Simulation summary

amorphous carbon hydrogenated to 36 at.% H (model composition C₉₆H₅₄), one H2 molecule, bottleneck site of one cell, centred 1.46 Å from the nearest atom of the original gas-free glass, encircled by 21 C ring atoms, nearest contact hydrogen to hydrogen at 1.82 Å
functional: r²SCAN on r²SCAN+rVV10 geometries
remark: the same calculation in r2SCAN+rVV10 missed its lab check on average over such films; the glass is a bond-switching model
bottleneck energy of the easiest permeation path through the glass, relative to the permeant in vacuum: 0.72 eV
E_a for diffusion (highest transition state on the easiest route through the glass vs. the most stable site): 0.78 eV